First-principles data

rev-vdW-DF2 predicts that CH3C(C)C(C)CH adsorbed on Ru(10-11) has a net Bader charge of the adsorbate of -1.38 e, an adsorption-induced work function shift Δφ for a surface area of 0.93 nm² per adsorbate of -0.56 eV and a highest harmonic wavenumber of the adsorbate of 3015 cm^-1.